First-principles data

PBEsol on HSE06 geometries run on wurtzite aluminium nitride, pair made of a Ca dopant on an Al site and a Hf dopant on an Al site, charge +1, spin 1/2, about C1 symmetry, nucleus: Al with 4 N at 1.85 to 1.94 Å, 1.94 Å from the atom with the most spin (remark: the isotropic part lacks core polarization) finished: isotropic ²⁷Al HFCC = -14.6 MHz, axial part b of the aluminum-27 hyperfine interaction (A∥ = A_iso + 2b) = 0.61 MHz